Calculated properties

Pb3Br7 (C2/m) by HSE06 hybrid DFT -> calculated band gap 2.97 eV